First-principles data

Experiment gives unstrained VB2 (P6/mmm) a bulk modulus of 286 GPa. According to DFT-PBE, VB₂ (space group P6/mmm, hexagonal) (fixed TaB₂ cell) has a compression modulus of 139 GPa.